| Formula | Symmetry | Case | lab value | Functional | Result |
|---|---|---|---|---|---|
| EuOH | R-3m | -3% biaxial strain in the (0001) plane | - | PET-OMat-S (machine-learned potential) | lowest optical phonon at the zone centre (negative if imaginary) 92.29 cm⁻¹ |
| ZrY2MgN4 | I-42m | - | - | hybrid DFT (HSE06) | formation energy -1.39 eV/atom |
| Ag3PdTi4 | P4/mmm | - | - | DFT (r2SCAN) | resistivity from phonons at 300 K (in the basal plane) 37.94 μΩ cm; resistivity from phonons at 300 K (along c) 46.84 μΩ cm; electron-phonon coupling constant λ 0.965; electrons' mean free path at 300 K 2.128 nm |
| ZnCd2SeSTe | Imm2 | - | - | hybrid DFT (HSE06) | highest zone-centre vibration of the computed cell 274.4 cm⁻¹; energy of mixing from Cd2ZnS2Te and Cd2ZnSe2Te in the I-4m2 structure 3.288 meV/atom |
| Ag8AuCu3 | C2/m | - | - | EAM (force field) | volume 15.9 Å³/atom |
| MgCO3 | P321 | +1% uniaxial strain along [0001] | unstrained MgCO3 (trigonal): refractive index = 1.7 (at 589 nm, higher of two listed values) | G0W0+BSE | binding energy of the lowest direct exciton 3.078 eV; energy of the lowest bright exciton 7.163 eV; refractive index at 589 nm with excitons 1.646 |
| Rb2KCsTe2 | P-3m1 | - | - | PET-OMAD-S+D3(BJ) (machine-learned potential) | lowest optical phonon at the zone centre (negative if imaginary) 49.81 cm⁻¹ |
| SnLaAg | P63/mmc | - | - | PBEsol+SOC | density of states within about 0.2 eV of the Fermi level 0.313 states/eV per atom |
| Ag2BeGeTe3Se | P1 | - | - | PET-OMAD-S (machine-learned potential) | lowest optical phonon at the zone centre (negative if imaginary) 28.04 cm⁻¹ |
| famatinite Cu3SbS4 | I-42m | +1% uniaxial strain along [100] | - | DFT (r2SCAN) | lowest optical phonon at the zone centre (negative if imaginary) 72.37 cm⁻¹ |
| Pt9NiMn2 | P-3m1 | - | - | PBEsol+SOC | net magnetic moment 0.76 μB/atom |
| Hf4Nb4ZnIn | Cmmm | - | - | DFT-PBEsol | lowest optical phonon at the zone centre (negative if imaginary) 70.25 cm⁻¹ |